DFT results

Task: estimate the OFR2 result for Au2In2B [Immm].
Answer: density of states within about 0.2 eV of the Fermi level 0.299 states/eV per atom